Calculated properties

## amorphous InGaZnO₄ (a-InGaZnO₄), H atom (neighbours Zn at 1.63 Å (which has 3 O), Ga at 1.90 Å (4 O); nearest O at 2.46 and 2.55 Å) at interstitial H (charge -1; as H on metal; nearest metals Zn at 1.6 Å, Ga at 1.9 Å, Zn at 2.7 Å, Zn at 3.0 Å and Zn at 3.6 Å)
LAK on r2SCAN geometries results
remark: such values missed their lab check, which had only other elements; a learned potential made the glass; usually not the lowest form at this charge
electric quadrupole coupling constant C_Q of the ²H nucleus: 0.060 MHz
asymmetry ηQ of the quadrupole coupling tensor: 0.42

## isolated slab with 6 metal-atom layers built from bulk P21/c ZrO₂ in the (100) orientation, 1 NH₃ adsorbed on each surface per 28 Å² cell
r2SCAN+rVV10 results
remark: the same calculation in HSE06 missed its lab check; sensitive to the arrangement of H; the k-mesh can miss a band edge
ionisation energy from the bulk band edge (mean of both faces): 5.83 eV